- V2NiRh in No. 63, uniaxial [100] strain of +1%: PBEsol+DMFT calculated band gap 0.00 eV
- Sr5CaO6 in No. 12: PBEsol+D3(BJ) calculated band gap 3.28 eV
- Ca2Au3Ga in No. 166: DFT (LDA) calculated band gap 0.00 eV
- C6H18N8O6S2 in No. 2: HSE06+D3(BJ) calculated band gap 4.28 eV